{"compound": "an isolated pair of neutral S and Nb atoms", "system": "lowest electronic state found", "method": "scalar-relativistic r2SCAN", "HOMO energy at 0.2 Å [eV]": -4.02, "HOMO energy at 0.25 Å [eV]": -4.24, "HOMO energy at 0.3 Å [eV]": -4.26, "HOMO energy at 0.35 Å [eV]": -4.18, "HOMO energy at 0.4 Å [eV]": -3.34, "HOMO energy at 0.45 Å [eV]": -3.14}
{"compound": "asymmetric 33.6° grain boundary (-2 -13 5)/(-3 -3 2) (Σ33) in CsCl-type RuAl", "method": "r2SCAN meta-GGA", "ΔV/A [Å]": 0.28, "minimum Al-Al distance [Å]": 2.53, "nearest-neighbor Al-Ru distance (shortest) [Å]": 2.38, "minimum Ru-Ru distance [Å]": 2.37}